HSE06 on r2SCAN+rVV10 geometries gives polar orthorhombic (Pca21) Hf0.5Zr0.5O2 with Gd on 12.5% of the cation sites and compensating vacancies on 3.12% of the O sites (clamped to the polar phase's (001) plane at 0% biaxial strain, in its own lowest orientation, one quasi-random Hf14Zr14Gd4O62 cell) (remark: not checked against measurements; 4f levels left out) a calculated VBM–CBM gap (counting any defect levels) of 5.29 eV.
HSE06 on r2SCAN+rVV10 geometries predicts that Lu-substituted m-phase Hf0.5Zr0.5O2 (P21/c) with a Lu cation fraction of 6.25% and a compensating O-vacancy fraction of 1.56% (clamped to the polar phase's (001) plane at 0% biaxial strain, in its own lowest orientation, one quasi-random Hf15Zr15Lu2O63 cell) (remark: not checked against measurements) has a calculated VBM–CBM gap (counting any defect levels) of 5.01 eV.
r²SCAN predicts that Al+V co-substituted ZrO2 with the tetragonal P42/nmc structure (cation-site fractions: 3.12% Al, 3.12% V) (stress-free, one quasi-random Zr30AlVO64 cell) (remark: not checked against measurements) has a calculated VBM–CBM gap (counting any defect levels) of 2.66 eV.
HSE06 on r2SCAN+rVV10 geometries gives polar orthorhombic (Pca21) Hf0.5Zr0.5O2 with La on 6.25% of the cation sites and Cl on 3.12% of the anion sites (stress-free, one quasi-random Hf15Zr15La2O62Cl2 cell, uniform polarization reversal with oxygen crossing the cation planes, through Pbcm) a calculated VBM–CBM gap (at the transition state) of 5.15 eV.
r²SCAN predicts that tetragonal (P42/nmc) ZrO2 with Se on 3.12% of the anion sites (stress-free, Zr32O62Se2 cell) (remark: not checked against measurements; the tetragonal cell is distorted, and is tetragonal only on average) has a calculated VBM–CBM gap (counting any defect levels) of 2.73 eV.
HSE06 on r2SCAN+rVV10 geometries gives antipolar Pbca-Hf0.5Zr0.5O2 with 12.5% of the host cations replaced by yttrium and 3.12% of the oxygen sites left vacant to compensate (clamped to the polar phase's (001) plane at 0% biaxial strain, in its own lowest orientation, one quasi-random Hf14Zr14Y4O62 cell) (remark: not checked against measurements) a calculated VBM–CBM gap (counting any defect levels) of 5.32 eV.
HSE06 on r2SCAN+rVV10 geometries predicts that Zn-Ti co-doped wurtzite AlN with 16.7% Zn and 16.7% Ti on the cation sites ((0001) film at -2% biaxial strain, one quasi-random Al32Zn8Ti8N48 cell, uniform polarization reversal through the layered hexagonal structure) has a calculated VBM–CBM gap (at the transition state) of 1.79 eV.
HSE06 on r2SCAN+rVV10 geometries predicts that antipolar Pbca-Hf0.5Zr0.5O2 with 6.25% of the host cations replaced by calcium and 3.12% of the oxygen sites left vacant to compensate (clamped to the polar phase's (001) plane at -2% biaxial strain, in its own lowest orientation, one quasi-random Hf15Zr15Ca2O62 cell) (remark: not checked against measurements) has a calculated VBM–CBM gap (counting any defect levels) of 5.33 eV.
r2SCAN+rVV10 predicts that a bilayer of ZrSSe (Se-Zr-S from the bottom) on ZrSSe (S-Zr-Se from the bottom) in AbC AbC stacking (sites lettered from the bottom, anions in capitals) (remark: not checked against measurements) has a calculated VBM–CBM gap of 1.01 eV.
rev-vdW-DF2 with spin-orbit coupling gives monolayer PtS2 on a polar monolayer of α-In2Se3-type Ga2Te3 (2×2 on √3×√3 cells, rotated by 30°, the polar layer strained to fit, the polar layer's dipole towards PtS2, which lies on its fourfold side) (remark: not checked against measurements; rough, as the gap is nearly or fully closed; a negative gap means that bands overlap) a calculated VBM–CBM gap of -0.04 eV.
LDA gives cubic rocksalt (B1) GaN with beryllium and zirconium substituting 25% and 25% of the cations, respectively (stress-free, one quasi-random Ga24Be12Zr12N48 cell) (remark: the same calculation in HSE06 missed its lab check) a calculated VBM–CBM gap (counting any defect levels) of 1.78 eV.
DD-PBE0 on r2SCAN+rVV10 geometries predicts that perovskite SrTiO3 with 6 Ba for Sr and 6 Hf for Ti in 8 formula units (one quasi-random cell, stress-free, space group Cm) (remark: not checked against measurements) has a calculated VBM–CBM gap of 4.76 eV.
HSE06 on r2SCAN+rVV10 geometries gives a vdW heterobilayer (top layer MgCl2, bottom layer HfS2, 0° twist, AbC BcA stacking) (sites lettered from the bottom, anions in capitals, strained to a common lattice) (remark: not checked against measurements) a calculated VBM–CBM gap of 2.07 eV.
HSE06 on r2SCAN+rVV10 geometries predicts that monoclinic HfO2 (P21/c) with uncompensated O vacancies on 3.12% of O sites (clamped to the polar phase's (001) plane at +2% biaxial strain, in its own lowest orientation, Hf32O62 cell) (remark: not checked against measurements) has a calculated VBM–CBM gap (counting any defect levels) of 1.99 eV.
r2SCAN+rVV10 predicts that HfO2:Al,H (antipolar Pbca, Al = 6.25% of cations, H = 3.12% of anions) (stress-free, one quasi-random Hf30Al2O62H2 cell) (remark: not checked against measurements) has a calculated VBM–CBM gap (counting any defect levels) of 4.71 eV.
r2SCAN+rVV10 predicts that polar orthorhombic (Pca21) Hf0.5Zr0.5O2 with Sr on 3.12% of the cation sites and compensating vacancies on 1.56% of the O sites (clamped to the polar phase's (111) plane at -1% biaxial strain, in its own lowest orientation, one quasi-random Zr16Hf15SrO63 cell) (remark: not checked against measurements) has a calculated VBM–CBM gap (counting any defect levels) of 4.07 eV.
HSE06 on r2SCAN+rVV10 geometries predicts that a parallel bilayer of GaSe-type AlSe on GaSe in AbbA BccB stacking (sites lettered from the bottom, anions in capitals, strained to a common lattice) (remark: not checked against measurements) has a calculated VBM–CBM gap of 2.30 eV.
GGA-PBEsol predicts that polar orthorhombic (Pca21) Hf0.5Zr0.5O2 with La on 12.5% of the cation sites and compensating vacancies on 3.12% of the O sites (clamped to the polar phase's (001) plane at +2% biaxial strain, in its own lowest orientation, one quasi-random Hf14Zr14La4O62 cell) (remark: not checked against measurements; the best-oriented polar phase is strongly distorted) has a calculated VBM–CBM gap (counting any defect levels) of 3.73 eV.
HSE06 on r2SCAN+rVV10 geometries gives zinc blende GaN co-doped with 16.7% Sr and 16.7% Hf on the cation sites (stress-free, one quasi-random Ga32Sr8Hf8N48 cell) (remark: this method missed its lab check) a calculated VBM–CBM gap (counting any defect levels) of 2.40 eV.
GGA-PBEsol predicts that ZB ZnO containing aluminum dopants on 8.33% of cation sites and compensating cation vacancies at a site fraction of 4.17% (stress-free, one quasi-random Zn42Al4O48 cell) (remark: the same calculation in HSE06 missed its lab check) has a calculated VBM–CBM gap (counting any defect levels) of 0.63 eV.
HSE06 on r2SCAN+rVV10 geometries gives polar orthorhombic (Pca21) Hf0.25Zr0.75O2 with Gd on 6.25% of the cation sites and compensating vacancies on 1.56% of the O sites (stress-free, one quasi-random Zr23Hf7Gd2O63 cell, uniform polarization reversal with the polar and spacer layers swapping roles) (remark: 4f levels left out) a calculated VBM–CBM gap (at the transition state) of 5.15 eV.
HSE predicts that polar Pca2₁ ZrO2 with anion-site C at 1.56% and charge-compensating O vacancies at 1.56% of the O sites (stress-free, Zr32CO62 cell) (remark: not checked against measurements) has a calculated VBM–CBM gap (counting any defect levels) of 3.71 eV.
HSE06 on r2SCAN+rVV10 geometries predicts that polar orthorhombic (Pca21) Hf0.5Zr0.5O2 with La on 6.25% of the cation sites and H on 3.12% of the anion sites (stress-free, one quasi-random Hf15Zr15La2O62H2 cell, uniform polarization reversal with the polar and spacer layers swapping roles) (remark: the band's highest image may be no saddle; another path to the same state is lower) has a calculated VBM–CBM gap (at the transition state) of 5.84 eV.
HSE06 on r2SCAN+rVV10 geometries predicts that w-AlN with 6.25% Zr and 2.08% compensating vacancies on the cation sublattice ((0001) film at +1% biaxial strain, one quasi-random Al44Zr3N48 cell, uniform polarization reversal through the layered hexagonal structure) has a calculated VBM–CBM gap (at the transition state) of 3.65 eV.